First-principles data

At the DFT (PBE) level, As4 Cs1 Ni4 Sr1 (P4/mmm) shows a density of 5.95 g/cm³, an energy above competing phases of 11 meV/atom, a cohesive energy of 3.84 eV/atom and a states at Fermi level of 0.78 per eV per atom.
According to DFT (r2SCAN), As2 Ni1 Pd2 (Ibam) has a density of 9.11 g/cm³, an energy above competing phases of -36 meV/atom, a cohesive energy of 4.10 eV/atom and a states at Fermi level of 0.39 per eV per atom.
At the r²SCAN, against HSE06's band edges level, hydrogen in an interstitial position (H_i) in Cs2 Cu2 Te4 Zr1 (C222) shows a defect's donor level, below the conduction-band bottom of 1.24 eV, a defect's acceptor level, above the valence-band top of 1.10 eV and a defect's deepest level, from the nearer band edge of 0.87 eV.
According to VASP (HSE06 on PBE+U geometries), the (Ca, P) defect pair in the Ga18In18N36 layer (d = 8 nm) has a level above the valence edge of 0.8171 eV, a log10 of the SRH lifetime of -8.91 s and an internal quantum efficiency at 1000 A/cm² of 8.27 %.
According to DFT (r2SCAN), Cl6 Cs2 Na1 Tb1 (Fm-3m) has a volume of 31 Å³/atom.
According to r²SCAN+rVV10, At1 Gd1 S1 (Pmmn) has a volume of 36 Å³/atom.
At the DFT code (PBE) with saddles level, aluminum–yttrium alloy (Y content: 0.2%, grain size: 80 nm, boundary type: Σ5(310)) shows an activation energy of the metal in the covered boundary of 1.13 eV, a solute left in the grains of 0.040 at%, a segregation energy of -1.39 eV and a log10 of the lifetime in hours of 3.57.
According to PET-MAD, on structures that it relaxed and DFT didn't, the (100) face of thorium oxide selenide (P4/nmm) (remark: on (100), nearest to Se and Th) has a barrier to splitting adsorbed H2O by a learned potential, which relaxed the structures of 0.46 eV, a transition-state energy for splitting H2O by a learned potential, which relaxed the structures of -0.92 eV and an energy of H2O's fragments side by side by a learned potential, which relaxed the structures of -1.66 eV.